First-principles data

Calculations on CdSb2F8 [C2/m, No. 12] with r²SCAN+rVV10 yield a cell volume per atom of 15 Å³/atom.
With r²SCAN, we obtain for hcp Hf a R(450 nm) of 57 %, a R(550 nm) of 58 %, a R(633 nm) of 53 % and a R(650 nm) of 53 %.
With r²SCAN, we obtain for SrZnIn6 [P4/mmm, No. 123] a Zn NQCC (absolute value) of 0.546 MHz and a highest NQR transition frequency for Zn of 0.164 MHz.
With HSE06, we obtain for GdS [Fm-3m] a calculated VBM–CBM gap of 0.0 eV.
With r²SCAN, we obtain for Cu5GaGe [Cmcm, No. 63] an average Bader volume of Cu of 12.4 Å^3, an average Bader volume of Ga of 13.6 Å^3 and an average Bader volume of Ge of 16.2 Å^3.
Calculations on SrCu3Ti4O12 [Im-3] with r²SCAN+U yield a cell volume per atom of 10 Å³/atom.
Calculations on LiGdO2 [Pnma, No. 62] with r²SCAN yield a C44 of 46.1 GPa, a C55 of 70.7 GPa and a C66 of 44.7 GPa.
With r²SCAN, we obtain for MgHf3Ir4 [R-3m, No. 166] a cell volume per atom of 17 Å³/atom.